Within r²SCAN+SOC, orthorhombic Hf4 S1 Te1 (Amm2, no. 38) (remark: doubtful: it includes the strain energy of another functional's geometry) is found to have an energy relative to the P$\bar{6}$m2 ordering with 0% unlike pairs of 38.02 meV/atom. orthorhombic Ag1 Au1 Cs2 S2 (Ama2, no. 40) was studied in optB86b-vdW (remark: doubtful: it includes the strain energy of another functional's geometry), where its energy relative to the P$\bar{6}$m2 ordering with 0% unlike pairs equals 4.343 meV/atom. Within GFN1-xTB (tight binding), monoclinic Mo1 Se4 W1 (Pm, no. 6) (remark: doubtful: it relaxed to a cell whose proportions differ from the given one's by over 8%) is found to have an energy relative to the P$\bar{6}$m2 ordering with 0% unlike pairs of 4.843 meV/atom.